Calculated properties

1. reaction Rh(C2H4)2(Cp)* + H* → Rh(C2H4)2* + CpH* on Rh(100): RPBE//rev-vdW-DF2 (remark: this method puts whole depositions too far uphill; an adsorbate's ring lies on the surface, and has nearly left its metal) reaction energy with each species adsorbed separately -0.83 eV